Relaxed structures from a DFT study of Ti on Al's site in InAl3As4 (P-43m)

They can include metastable forms and reference structures, such as a clean host or a free molecule. Learned potentials proposed many of the starting structures, and made any amorphous part.

A periodic cell (Al17As24In6Ti, charge +1), relaxed in DD-RSH-CAM:
48
Lattice="-5.7807 -5.7807 5.7807 -5.7807 5.7807 5.7807 -5.7807 0 -11.5614" pbc="T T T"
As -7.318 1.518 -7.299
Al -8.648 -2.866 -5.798
In -11.553 -0.006 -5.777
In -5.744 0.006 -5.792
Al -8.698 2.915 -5.759
As -10.034 -4.257 -4.255
As -7.271 -1.494 -4.289
As -10.064 1.507 -4.275
Ti -11.567 -2.882 -2.885
Al -8.639 0.029 -2.92
Al -2.891 -0.007 -2.891
Al -11.565 2.895 -2.891
Al -5.776 2.889 -2.89
As -7.269 -4.272 -1.512
As -10.014 -1.518 -1.526
As -4.27 -1.513 -1.509
As -13.064 1.51 -1.505
As -7.276 1.506 -1.507
As -10.048 4.266 -1.513
Al -8.64 -2.916 0.017
In -11.572 -0.006 -0.007
In -5.779 -0.012 -0.007
In -0.035 0.007 0.006
Al -8.664 2.885 -0.003
As -10.05 -4.271 1.509
As -13.062 -1.509 1.505
As -7.286 -1.504 1.508
As -1.514 -1.51 1.51
As -10.047 1.491 1.49
As -4.295 1.507 1.513
As -7.29 4.27 1.507
Al -5.79 -2.893 2.889
Al -14.427 -0.013 2.914
Al -8.672 -0.007 2.89
Al -2.919 -0.016 2.868
Al -11.546 2.888 2.876
Al -5.801 2.887 2.904
As -7.297 -4.27 4.274
As -10.057 -1.506 4.27
As -4.284 -1.513 4.279
As -7.298 1.491 4.291
As -4.293 4.284 4.288
Al -8.706 -2.915 5.766
In -11.562 -0.011 5.782
Al -8.68 2.884 5.786
As -7.329 -1.515 7.307
As -10.07 1.505 7.288
Al -8.707 0.028 8.7

A periodic cell (Al17As24In6Ti, net moment 1 μB), relaxed in DD-RSH-CAM:
48
Lattice="-5.7807 -5.7807 5.7807 -5.7807 5.7807 5.7807 -5.7807 0 -11.5614" pbc="T T T"
As -10.078 -1.531 -7.261
As -7.374 1.485 -7.274
In -11.574 -5.76 -5.753
Al -8.634 -2.894 -5.794
In -11.578 -0.026 -5.754
In -5.767 0.02 -5.813
Al -8.713 2.885 -5.764
As -9.979 -4.291 -4.281
As -7.26 -1.487 -4.296
As -10.074 1.495 -4.262
Ti -11.567 -2.885 -2.884
Al -8.625 0.03 -2.899
Al -2.891 -0.003 -2.89
Al -11.565 2.894 -2.89
As -7.262 -4.282 -1.509
As -9.959 -1.491 -1.505
As -4.272 -1.512 -1.51
As -13.055 1.498 -1.516
As -7.26 1.525 -1.509
As -10.044 4.279 -1.52
Al -8.626 -2.892 0.012
In -11.546 -0.024 -0.031
In -5.783 -0.009 -0.008
Al -8.667 2.893 -0.009
As -10.038 -4.276 1.489
As -13.049 -1.526 1.479
As -7.277 -1.495 1.52
As -1.518 -1.498 1.519
As -10.051 1.496 1.485
As -4.303 1.499 1.51
As -7.288 4.273 1.507
Al -11.544 -2.892 2.87
Al -5.804 -2.893 2.91
Al -14.406 -0.023 2.88
Al -8.672 0.005 2.891
Al -2.941 -0.025 2.901
Al -11.551 2.889 2.874
Al -5.796 2.888 2.907
As -7.306 -4.276 4.293
As -10.066 -1.5 4.257
As -7.294 1.495 4.297
As -4.303 4.29 4.295
Al -8.718 -2.892 5.77
In -11.557 -0.008 5.783
Al -8.677 2.893 5.791
As -7.385 -1.489 7.285
As -10.085 1.525 7.291
Al -8.719 0.029 8.68

A periodic cell (Al17As24In6Ti, charge -1, net moment 2 μB), relaxed in DD-RSH-CAM:
48
Lattice="-5.7807 -5.7807 5.7807 -5.7807 5.7807 5.7807 -5.7807 0 -11.5614" pbc="T T T"
As -10.079 -1.545 -7.25
As -7.393 1.441 -7.234
Al -8.632 -2.927 -5.788
In -5.808 -0.006 -5.792
Al -8.714 2.853 -5.769
As -9.958 -4.335 -4.322
As -7.278 -1.517 -4.26
As -10.08 1.492 -4.25
Ti -11.567 -2.884 -2.888
Al -5.784 -2.892 -2.874
Al -8.634 0.026 -2.87
Al -2.892 0.003 -2.891
Al -11.564 2.895 -2.891
As -7.287 -4.287 -1.503
As -9.939 -1.454 -1.455
As -4.275 -1.501 -1.5
As -13.048 1.494 -1.53
As -7.255 1.544 -1.51
As -10.047 4.286 -1.516
Al -8.631 -2.866 0.021
In -17.314 -0.005 0.009
In -11.528 -0.009 -0.018
In -5.79 0.002 0.001
Al -8.676 2.9 -0.007
As -10.038 -4.289 1.479
As -13.044 -1.541 1.469
As -7.273 -1.492 1.543
As -1.515 -1.492 1.516
As -10.064 1.525 1.509
As -4.278 1.494 1.504
As -7.287 4.283 1.498
Al -14.41 -0.032 2.85
Al -11.54 -2.895 2.85
Al -5.807 -2.894 2.93
Al -8.673 0.026 2.891
Al -2.937 -0.033 2.93
Al -5.783 2.889 2.874
As -10.072 -1.496 4.236
As -7.307 -4.289 4.302
As -7.284 1.527 4.273
As -4.285 4.26 4.26
Al -8.713 -2.866 5.762
In -11.551 0.002 5.776
In -5.814 -0.01 5.793
Al -8.67 2.9 5.792
As -7.404 -1.45 7.233
As -10.09 1.543 7.294
Al -8.71 0.025 8.651

A periodic cell (Al17As24In6Ti, charge -3, net moment 2 μB), relaxed in DD-RSH-CAM:
48
Lattice="-5.7807 -5.7807 5.7807 -5.7807 5.7807 5.7807 -5.7807 0 -11.5614" pbc="T T T"
As -7.287 -1.461 -10.039
Al -8.696 -0.013 -8.592
As -10.086 -1.499 -7.205
As -7.379 1.477 -7.209
In -5.82 -0.025 -5.801
In -11.519 -5.748 -5.747
Al -8.641 -2.852 -5.711
Al -8.697 2.875 -5.701
As -9.993 -4.273 -4.259
As -7.248 -1.482 -4.199
As -10.11 1.476 -4.219
Al -2.888 0.028 -2.885
Al -14.426 0.067 -2.855
Al -11.554 2.937 -2.859
Ti -11.527 -2.756 -2.762
Al -8.596 0.064 -2.826
As -7.228 -4.249 -1.487
As -15.819 -1.483 -1.483
As -4.274 -1.48 -1.5
As -13.068 1.64 -1.485
As -7.233 1.607 -1.47
As -10.016 4.304 -1.491
As -9.749 -1.383 -1.342
In -12.227 -0.761 -0.763
In -5.805 0.014 0.011
Al -8.554 -2.86 0.069
Al -8.751 2.845 0.08
As -10.257 1.352 1.311
As -10.043 -4.272 1.476
As -4.283 1.511 1.525
As -7.296 4.286 1.512
As -13.08 -1.53 1.602
As -7.253 -1.453 1.609
Al -8.752 0.141 2.809
Al -11.462 2.838 2.835
Al -11.513 -2.855 2.885
Al -5.776 -2.865 2.948
Al -14.41 0.028 2.904
Al -5.777 2.931 2.914
As -10.021 -1.458 4.234
As -7.292 -4.265 4.306
As -7.316 1.558 4.266
Al -8.704 -2.846 5.77
In -11.541 -0.001 5.778
In -5.867 0.01 5.808
Al -8.678 2.93 5.805
As -7.407 -1.454 7.259
As -10.088 1.545 7.303

A periodic cell (Al17As24In6Ti, charge -2, net moment 3 μB), relaxed in DD-RSH-CAM:
48
Lattice="-5.7807 -5.7807 5.7807 -5.7807 5.7807 5.7807 -5.7807 0 -11.5614" pbc="T T T"
As -7.293 -1.484 -10.034
As -10.075 -1.547 -7.237
As -7.397 1.439 -7.241
In -11.545 -5.761 -5.762
Al -8.626 -2.948 -5.786
In -5.793 0.012 -5.799
Al -8.724 2.831 -5.774
As -9.95 -4.337 -4.309
As -7.272 -1.512 -4.278
As -10.081 1.479 -4.244
Ti -11.569 -2.886 -2.889
Al -5.782 -2.884 -2.887
Al -8.614 0.03 -2.868
Al -2.893 -0.008 -2.892
Al -11.567 2.877 -2.892
As -7.271 -4.283 -1.498
As -9.927 -1.456 -1.467
As -4.27 -1.509 -1.504
As -13.046 1.48 -1.53
As -7.247 1.551 -1.503
As -10.052 4.291 -1.533
Al -8.623 -2.859 0.017
In -11.519 -0.015 -0.02
In -5.794 -0.022 -0.005
Al -8.679 2.917 -0.018
As -10.029 -4.279 1.484
As -13.052 -1.546 1.454
As -10.054 1.527 1.501
As -4.294 1.496 1.497
As -7.291 4.274 1.507
As -7.27 -1.496 1.553
Al -11.546 -2.884 2.844
Al -5.8 -2.889 2.937
Al -14.39 -0.028 2.856
Al -8.675 0.018 2.889
Al -2.954 -0.024 2.927
Al -5.782 2.892 2.889
As -10.074 -1.499 4.23
As -7.316 -4.282 4.297
As -7.294 1.525 4.278
As -4.292 4.269 4.277
Al -8.718 -2.864 5.766
In -11.551 -0.022 5.78
In -5.822 -0.009 5.797
Al -8.663 2.911 5.801
As -7.418 -1.45 7.241
As -10.099 1.549 7.283
Al -8.728 0.034 8.65
